formula, space group, case, method, remark, result, experimental value
Mg3Zn4S5Se2, No. 160, "antimony at the selenium position (SbSe) (next to 4 Mg), site fraction 1/6", HSE, "doubtful: a hybrid seldom loses a moment, so this one has probably kept a false state from its start", theoretical widest gap near the Fermi level 1.385 eV; theoretical gap between filled and empty levels 0.000 eV; net spin moment of the cell 0.000 μB; largest spin moment on one atom 0.000 μB, -
ZnAlSiN3, P1, -, HSE, -, theoretical widest gap near the Fermi level 4.884 eV; theoretical gap between filled and empty levels 4.884 eV, -
YInO3, P63cm, "Fe substituting for In, 1 in 6", PBEsol+DMFT, -, largest lasting moment of a d shell in the paramagnet 4.703 μB; largest instantaneous moment of a d shell 4.731 μB, -
La2IrAg, R-3m, -, GGA-PBEsol, -, bulk modulus 56 GPa, -
PtNi2Al3, No. 164, "(10-10) slab, 10.8-Å-thick slab", HISS, doubtful: it includes the strain energy of another functional's geometry, surface energy 2.02 J/m2, -
palladium sulfate, No. 15, "phosphorus at the oxygen position (PO) (site 2 of 2), site fraction 1/32", WC, -, net spin moment of the cell 1 μB; largest spin moment on one atom 0.610 μB, -
VWBC, No. 6, -, r²SCAN, -, theoretical band gap 0.00 eV, -
ordered NbSe0.75S1.25, No. 8, -, r²SCAN+D3(BJ), -, mean distance from Se to its 3 nearest neighbours 2.599 Å; mean distance from S to its 3 nearest neighbours 2.473 Å, -
Ba4Mg3Ag, No. 123, "indium at the magnesium position (InMg) (14-fold site), site fraction 1/12", GGA-PBEsol, -, density of states within about 0.4 eV of the Fermi level 0.924 states/eV per atom, -
zinc metasilicate, No. 30, -, r²SCAN+D3(BJ)-ATM, -, energy of formation -2.24 eV/atom, "ZnSiO3 (phase not stated): formation enthalpy -1260 kJ/mol, or -2.612 eV/atom (298 K)"
infinite-layer CaCuO2, -, "rhodium at the copper position (RhCu), site fraction 1/8", HSE, -, density of states within about 0.4 eV of the Fermi level 0.000 states/eV per atom; net spin moment of the cell 2 μB; largest spin moment on one atom 0.738 μB, -
mercury selenide, No. 59, "(001) slab, 12.8-Å-thick slab", PBEsol+D3, -, work function 4.64 eV, -
Y8C4Bi, No. 12, -, HSE, -, density of states within about 0.4 eV of the Fermi level 0.562 states/eV per atom, -
Pd9Al2Bi, P4/mmm, "neutral Pd vacancy (site 1 of 4), 48-atom cell, from the pure elements", HSE, doubtful: it includes the strain energy of another functional's geometry, defect formation energy 0.94 eV, -
CsAcS2, No. 166, "arsenic at the sulfur position (AsS), site fraction 1/14", r²SCAN+D3(BJ), -, substitution energy 3.46 eV, -
BaPtTe, No. 63, -, SOGGA, -, volume 27.6 Å³/atom, -
CsKO8Cl2, No. 166, -, SevenNet-l3i5 (machine-learned potential), -, bulk modulus 13 GPa, -
Ni5InP, No. 123, "neutral vacant nickel site (VNi) (12-fold site), 28-atom cell, chemical potentials of the pure elements", OFR2, doubtful: it includes the strain energy of another functional's geometry, defect formation energy 0.57 eV, -
CmO2, No. 225, "(111) slab, 9.3-Å-thick slab", LDA+U, -, net moment 2.00 μB/atom, -
CaFe2Si2, No. 139, "(101) slab, 7.2-Å-thick slab", r²SCAN, -, density of states within about 0.2 eV of the Fermi level 0.396 states/eV per atom; spin polarisation near the Fermi level 15.40 %; largest spin moment on one atom 2.321 μB, -
YCd2BiO6, No. 146, "neutral vacant cadmium site (VCd) (site 2 of 2), supercell of 30 atoms", r²SCAN, -, net spin moment of the cell 2 μB; largest spin moment on one atom 0.551 μB, -
MgYAl, P63/mmc, "(10-10) surface, 4.4 Å film", SOGGA, -, surface energy 1.53 J/m2, -
Mg2Si2PAs3, No. 5, "germanium at the phosphorus position (GeP), site fraction 1/4", HSE, doubtful: it includes the strain energy of another functional's geometry, substitution energy 1.91 eV, -
La2MnCo3As4, P-4m2, "Ge substituting for As (site 2 of 3), 1 in 16", PBEsol+DMFT, not the ground state, largest lasting moment of a d shell in the paramagnet 3.488 μB; largest instantaneous moment of a d shell 3.645 μB, -